We ran GFN1-xTB (tight binding) on CSi<sub>5</sub> (space group #119) and found that its V/N is 17.9 Å³ per atom.

When CdCa2SO6 (space group R-3, no. 148) is calculated with HSE06 (remark: without LO-TO splitting), the highest phonon wavenumber at q = 0 (without LO–TO splitting) is 800 1/cm.

We ran HSE06+D3(BJ) on ordered Hf<sub>0.5</sub>Zr<sub>0.5</sub>SeTe (space group #164) (+1% biaxial strain parallel to (0001)) and found that its V/N is 26.1 Å³ per atom.

When Sr<sub>3</sub>Se<sub>2</sub>Te (space group #164) is calculated with PBEsol, the elastic modulus C<sub>13</sub> is 29.12 GPa, the elastic modulus C<sub>33</sub> is 66.82 GPa, the elastic modulus C<sub>44</sub> is 34.89 GPa, the VRH Poisson's ratio is 0.239, the longitudinal wave speed c<sub>L</sub> in a polycrystal is 4.015 km s⁻¹ and the transverse wave speed c<sub>T</sub> in a polycrystalline solid is 2.352 km s⁻¹.

When Nb3Rh (space group Pm-3n) is calculated with OFR2, the electronic DOS in a window of about ±0.2 eV centered on the Fermi energy is 0.730 states/eV per atom.

We ran optB88-vdW on AuCuGaAl intermetallic (space group #67) and found that its electronic DOS in a window of about ±0.2 eV centered on the Fermi energy is 0.275 states/eV per atom.

When indium gallium aluminum phosphide (InGa<sub>3</sub>Al<sub>2</sub>P<sub>6</sub>) (space group #21) is calculated with PET-OMAD-S+D3(BJ) (machine-learned potential), the Debye temperature Θ<sub>D</sub> from the average sound velocity is 393.7 K.

When Al2S2Se (space group Cc) is calculated with HISS+SOC, the minimum optical phonon frequency ω<sub>min</sub> at the Γ point (imaginary modes negative) is 76.41 1/cm.

We ran PET-OMAD-S (machine-learned potential) on ordered Ge<sub>0.4375</sub>Si<sub>0.5625</sub> (space group #160) and found that its directionally averaged lattice thermal conductivity κ<sub>L</sub> at 300 K is 30.58 W m-1 K-1, its κ<sub>ph</sub>(300 K) perpendicular to the c axis is 36.88 W m-1 K-1, its lattice thermal conductivity parallel to c (300 K) is 17.98 W m-1 K-1 and its orientation-averaged phonon thermal conductivity at 300 K for isotopically pure material is 33.72 W m-1 K-1.

When Sc2Co3Ga (space group R-3m) (+0.5% uniaxial strain along [1-100]) is calculated with LDA, the V/N is 13.2 Å³ per atom.

We ran MACE-MPA-0 (machine-learned potential) on ordered Pb<sub>2</sub>MgS<sub>1.5</sub>Se<sub>1.5</sub> (space group #12) and found that its shear modulus (VRH average) is 20.54 GPa, its aggregate Young's modulus Y (VRH) is 53.95 GPa, its VRH Poisson's ratio is 0.314, its longitudinal wave speed c<sub>L</sub> in a polycrystal is 3.403 km s⁻¹, its transverse wave speed c<sub>T</sub> in a polycrystalline solid is 1.774 km s⁻¹ and its Debye temperature Θ<sub>D</sub> from the average sound velocity is 200.3 K.

We ran HISS on lutetium lead fluoride (Lu<sub>2</sub>PbF<sub>2</sub>) (space group #166) and found that its calculated energy gap is 0.00 eV.

When MnS2 (space group Pa-3) is calculated with HSE06, the V/N is 14.2 Å³ per atom.

When Hf<sub>2</sub>ZrIn intermetallic (space group #123) is calculated with HSE06, the minimum optical phonon frequency ω<sub>min</sub> at the Γ point (imaginary modes negative) is 81.95 1/cm.

When WRuNi<sub>2</sub> intermetallic (space group #119) is calculated with HSE06, the incompressibility is 297 GPa.

When Ti3Pt4 (space group I4/mmm) (+1.6% uniaxial strain along [100]) is calculated with HSEsol, the V/N is 15.5 Å³ per atom.